monoclinic Cu1 Mg5 O6 [C2/m] was studied in Boltzmann equation in the hybrid HSE06 (remark: without scattering by spins), where its κL anisotropy (max/min) at 300 K from the HSE06 phonon BTE equals 1.21, its smallest principal value of the HSE06 BTE lattice thermal conductivity tensor at 300 K equals 12.13 W/mK and its directionally averaged HSE06 κL at 300 K equals 13.79 W/mK.